Formula & Symmetry & System & measured & Theory & Remark & Result \\
\hline
Ge₇C & No. 6 & Ga_Ge (site 3 of 7), 1 out of 28 & - & GFN1-xTB (tight binding) & - & mean density of states in a window of roughly ±0.4 eV centred on EF 0.166 states/eV per atom \\
InPt₂Pu₂ & No. 127 & Cd_In, 1 out of 6 & - & PBEsol & not the ground state & cell parameter a 7.558 Å; unit cell dimension c 3.770 Å; mean dopant–neighbour distance over the 4 closest atoms 2.952 Å; change in average atomic volume -0.011 % \\
YScIn2N4 & P2/m & Pb substituting for Sc, 1 in 4 & - & r²SCAN & doubtful & total spin moment per cell 0.333 μ_B; largest atomic spin magnetic moment 0.058 μ_B \\
CuAsO₄ & No. 15 & neutral Va_Cu, cell size N_atoms = 36 & - & r2SCAN+D4 & - & total spin moment per cell 3 μ_B; largest atomic spin magnetic moment 0.633 μ_B \\
AuCu₂Pt₂Ba & No. 66 & - & - & LDA & - & mean density of states in a window of roughly ±0.4 eV centred on EF 0.415 states/eV per atom \\
MoNb₅Ti₂ & No. 139 & W_Nb (14-fold site), 1 out of 20 & - & PBEsol & - & ΔE_sub 0.0 eV \\
GaZn₂Sc₃ & No. 123 & - & - & HSEsol & - & mean density of states in a window of roughly ±0.2 eV centred on EF 0.515 states/eV per atom \\
ordered YZn₂Ga₀.₅Al₁.₅ & No. 115 & Sn_Ga, 1 out of 4 & - & BLYP & - & mean density of states in a window of roughly ±0.4 eV centred on EF 0.241 states/eV per atom \\
Pt₅Rh₄ & - & (110)-cut slab, ~12 Å thick ({100} of the parent cubic lattice), outermost Pt replaced by Ni & - & LDA & - & mean density of states in a window of roughly ±0.2 eV centred on EF 1.917 states/eV per atom; spin polarization near EF -0.19 %; largest atomic spin magnetic moment 0.613 μ_B \\
TaNi7As2 & I4/mmm & neutral Ta-on-Ni antisite (12-fold site), 50-atom cell, from the pure elements & - & MACE-MPA-0 (machine-learned potential) & - & formation energy E_f 1.4 eV \\
WNbTiN₃ & No. 174 & neutral Va_N, 36-atom supercell, referenced to the pure elements & - & r2SCAN+SOC & doubtful: it includes the strain energy of another functional's geometry & formation energy E_f 4.5 eV \\
scrutinyite-type SnO₂ & - & - & SnO2 (P42/mnm): electron mass 0.3 m_e (density-of-states) & HSE06 & - & effective mass of electrons 0.22 m0 \\
CoMo₅Nb₆ & No. 12 & neutral Co_Nb (next to 1 Co and 7 Mo), 24-atom supercell, referenced to the pure elements & - & r2SCAN+rVV10 & doubtful: it includes the strain energy of another functional's geometry & formation energy E_f 1.2 eV \\
PtTeSe₄ & No. 2 & - & - & r2SCAN+D3(BJ) & - & Voigt–Reuss–Hill shear modulus 16.59 GPa; Hill-averaged Young's modulus 43.12 GPa; polycrystalline Poisson's ratio ν (Hill average) 0.299 \\
BiNbZr₃ & - & (001)-cut slab, thickness t ≈ 11 Å (ordered-cell indices) & - & HSE06 & - & mean density of states in a window of roughly ±0.2 eV centred on EF 0.963 states/eV per atom \\
Pd₄InSb₃ & - & (010)-cut slab, about 11 Å thick, orientation given in the ordered crystal's axes, with bismuth in place of the outermost antimony & - & HISS+SOC & - & theoretical electronic band gap 0.0 eV \\
Al₄Cu₃Ti₇ & No. 99 & - & - & N12-SX & - & mean density of states in a window of roughly ±0.4 eV centred on EF 0.595 states/eV per atom \\
PtCuF₆ & No. 148 & - & - & r2SCAN+rVV10 & - & mean density of states in a window of roughly ±0.2 eV centred on EF 0.646 states/eV per atom; spin polarization near EF -100 %; largest atomic spin magnetic moment 0.794 μ_B \\
SnTiHf & No. 189 & - & - & MS-B86bl & - & V/N 20 A^3/atom \\
(110) ScMg₅Ca₄ surface & No. 123 & 8.0 Å thick film & - & r²SCAN & - & E_vac − EF 3.2 eV \\
Sn₂MgO₃ & No. 25 & - & - & HISS+SOC & - & theoretical electronic band gap 1.5 eV \\
(101̄0) PdCa₂ surface & No. 189 & 13.6 Å thick film & - & r²SCAN & - & mean density of states in a window of roughly ±0.2 eV centred on EF 0.461 states/eV per atom \\
Ti2Co3Si & P63/mmc & Hf substituting for Ti, 1 in 12 & - & r²SCAN & - & cell parameter a 4.801 Å; unit cell dimension c 7.313 Å; mean dopant–neighbour distance over the 16 closest atoms 2.812 Å; change in average atomic volume 0.949 % \\
KBr2 & C2/m & (010) surface, 9.8 Å film & - & PBEsol & - & ionization energy 6.1 eV \\